DFT results

| formula | space group | functional | result |
|---|---|---|---|
| Cs₂SnZn₂Te₄ | C2/m, No. 12 | r2SCAN+SOC | directionally averaged hole effective mass (harmonic mean) 0.822 m0 |
| Cd₂Si₂SbPAs₂ | C2, No. 5 | DFT (PBEsol) | directionally averaged hole effective mass (harmonic mean) 0.113 m0; Hill shear modulus 31.09 GPa; VRH Young's modulus 80.59 GPa; maximum zone-centre phonon frequency ω_max of the modelled cell 446.6 cm^-1; ΔE_mix vs. I212121 CdSiPAs and I212121 CdSiSbAs 0.753 meV atom⁻¹; Poisson's ratio (Hill) 0.296 |
| BaMgGe | P2₁3, No. 198 | DFT (PBEsol) | directionally averaged hole effective mass (harmonic mean) 0.490 m0; Hill shear modulus 15.04 GPa; VRH Young's modulus 38.72 GPa; C11 43.10 GPa; C12 23.99 GPa; C44 20.38 GPa |
| K₂O₆IBr | R3m, No. 160 | DFT (PBEsol) | directionally averaged hole effective mass (harmonic mean) 0.895 m0; Hill shear modulus 15.06 GPa; VRH Young's modulus 36.90 GPa; C11 50.06 GPa; C12 15.57 GPa; C13 13.54 GPa |